Computed values

Compound & Case & Functional & Remark & Result \\
\hline
reaction Al(N(CH3)2)2(iPr-amd)* → Al(N(CH3)2)(iPr-amd)* + N(CH3)2* on Al/Co-terminated CoAl(110) & iPr-amd: N,N'-diisopropylacetamidinate & RPBE//rev-vdW-DF2 & the reactant is unbound in this method, so this means little & reaction barrier measured from the adsorbed reactant 0.55 eV \\
the reaction SiF2I2* → SiFI2* + F* on Si-terminated tetragonal MoSi2(112) & - & r²SCAN+rVV10//rev-vdW-DF2 & the same calculation in rev-vdW-DF2 missed its lab check & reaction barrier measured from the adsorbed reactant 0.96 eV; apparent activation energy relative to the gas-phase reactant 0.40 eV \\
Ti(C6H6)(NH2)* → Ti(C6H6)* + NH2* on N/Ti-terminated TiN(100) & - & RPBE//rev-vdW-DF2 & - & reaction barrier measured from the adsorbed reactant 1.38 eV \\
decomposition of adsorbed TiCl3 to adsorbed TiCl2 and adsorbed Cl on silicon-terminated TiSi(210) (indexed with b < c < a) & - & RPBE//rev-vdW-DF2 & - & reaction barrier measured from the adsorbed reactant 0.68 eV \\
reaction Mo((CH3)3CN)2* → Mo(CH3C(CH2)(CH3)N)((CH3)3CN)* + H* on Mo(111) & - & rev-vdW-DF2 & this method missed its lab check & reaction barrier measured from the adsorbed reactant 0.75 eV \\
elementary step cyclo[CH2CH2CH2CH2CHCH]* → cyclo[CH2CH2CH2CHCHCH]* + H* on the Ru(10-15) surface & - & rev-vdW-DF2 & this method missed its lab check & reaction barrier measured from the adsorbed reactant 0.03 eV; apparent activation energy relative to the gas-phase reactant -1.87 eV \\
reaction Zr(N(CH3)2)* → Zr(CH3NCH2)* + H* on Si-terminated ZrSi2(021) (axes c < a < b) & - & r²SCAN+rVV10//rev-vdW-DF2 & the same calculation in rev-vdW-DF2 missed its lab check; the barrier may be too low, as DFT didn't follow the whole path & reaction barrier measured from the adsorbed reactant 0.99 eV \\
splitting of adsorbed CN into adsorbed carbon and adsorbed N on Si-terminated Mo5Si3(110) & - & rev-vdW-DF2 & this method missed its lab check & reaction barrier measured from the adsorbed reactant 2.01 eV \\
SiCl3N(C(CH3)(NCH(CH3)2))(CH(CH3)2)* → iPr-amd* + SiCl3* on the Ni/Si-terminated NiSi(111) surface & iPr-amd: N,N'-diisopropylacetamidinate & RPBE//rev-vdW-DF2 & a lower, chelated state may have been missed; only an estimate, as no saddle converged; the reactant is unbound in this method, so this means little & reaction barrier measured from the adsorbed reactant 1.50 eV \\
dissociation of cyclo[CH(O)CH2CH2CHCHCH]* into chd* and O* on the Rh(111) surface & chd: 1,3-cyclohexadiene & optB88-vdW//rev-vdW-DF2 & the same calculation in rev-vdW-DF2 missed its lab check & reaction barrier measured from the adsorbed reactant 0.67 eV \\
the reaction SiClOCH(CH2N(CH3)2)(CH3)* → dmap* + SiCl* on Si-terminated NiSi2(111) & dmap: 1-dimethylamino-2-propoxide & RPBE//rev-vdW-DF2 & - & reaction barrier measured from the adsorbed reactant 0.15 eV \\
the reaction AlH(CH3)2Cl* → AlH(CH3)2* + Cl* on Al/Ni-terminated NiAl(110) & - & optB88-vdW//rev-vdW-DF2 & the same calculation in rev-vdW-DF2 missed its lab check & reaction barrier measured from the adsorbed reactant 0.42 eV \\
reaction TiCpCl3* → Ti(cyclo[CCHCHCHCH])Cl3* + H* on Si-terminated C54-TiSi2(111) precovered with 7.3 CH3 per nm² & 1.36 nm² of surface per periodic cell & RPBE//rev-vdW-DF2 & the surface itself rearranges; the layer rearranges into a lower form than its reference; counts from the reactant's rearranged layer; the top may be too high, as its layer is in a higher form than the reactant's; may include a further rebuilding of the surface; the reactant is unbound in this method, so this means little & reaction barrier measured from the adsorbed reactant 3.66 eV \\
reaction Me-amd* → CH3NC(CH3)NCH2* + H* on Ru/Si-terminated CsCl-type RuSi(110) & Me-amd: N,N'-dimethylacetamidinate & rev-vdW-DF2 & this method missed its lab check & reaction barrier measured from the adsorbed reactant 1.06 eV \\
SiI2CH2CHCH2* -> SiICH2CHCH2* + I* on IrSi(011) with Si termination, in the b < a < c setting & - & optB88-vdW//rev-vdW-DF2 & the same calculation in rev-vdW-DF2 missed its lab check; the saddle has no imaginary mode on a rigid slab & reaction barrier measured from the adsorbed reactant 0.13 eV \\
splitting of chemisorbed SiCl2F2 into adsorbed SiCl2F and a fluorine adatom on Si-terminated TaSi2(10-12) & - & r²SCAN+rVV10//rev-vdW-DF2 & the same calculation in rev-vdW-DF2 missed its lab check; the saddle is mainly another motion than the bond's breaking & reaction barrier measured from the adsorbed reactant 0.73 eV; apparent activation energy relative to the gas-phase reactant 0.38 eV \\
the reaction cyclo[C(CH3)N(CH3)SiN(CH3)]* → SiN(C(CH3)(NCH3))(CH3)* on Ir(111) & - & RPBE//rev-vdW-DF2 & - & reaction barrier measured from the adsorbed reactant 0.59 eV \\
NH_ads → H_ads + N_ads on the (111) surface of nickel & - & RPBE//rev-vdW-DF2 & - & reaction barrier measured from the adsorbed reactant 1.40 eV \\
Al(CH3)2ClI* → Al(CH3)ClI* + CH3* on Al-terminated Al3Ti(110) & - & optB88-vdW//rev-vdW-DF2 & the same calculation in rev-vdW-DF2 missed its lab check; further bonds break past the saddle & reaction barrier measured from the adsorbed reactant 1.08 eV \\
surface reaction BO(ads) → B(ads) + O(ads) on Al-terminated θ-CuAl2(001) & - & r²SCAN+rVV10//rev-vdW-DF2 & the same calculation in rev-vdW-DF2 missed its lab check & reaction barrier measured from the adsorbed reactant 0.55 eV \\
SiH3CH3 dissociation into CH3 and SiH3 on the Ni-terminated (100) surface of δ-Ni2Si (lattice axes b < a < c) & - & RPBE//rev-vdW-DF2 & it probably has a faster way to split; an earlier saddle may be higher & reaction barrier measured from the adsorbed reactant 1.12 eV; apparent activation energy relative to the gas-phase reactant 0.07 eV \\
bond scission in CHNH2* to give NH2* and CH* on a β-Mo2N(001) slab terminated by Mo and N atoms & - & RPBE//rev-vdW-DF2 & - & reaction barrier measured from the adsorbed reactant 0.47 eV \\
splitting of chemisorbed Al(CH3)3Br into adsorbed Al(CH3)3 and a bromine adatom on Al-terminated Al3Ta(110) & - & RPBE//rev-vdW-DF2 & only an estimate, as no saddle converged & reaction barrier measured from the adsorbed reactant 0.20 eV \\
bond scission of adsorbed SiF4 that gives SiF3* and F* on tungsten (110) & - & r²SCAN+rVV10//rev-vdW-DF2 & the same calculation in rev-vdW-DF2 missed its lab check; DFT didn't follow the whole path & reaction barrier measured from the adsorbed reactant 0.09 eV; apparent activation energy relative to the gas-phase reactant -0.23 eV \\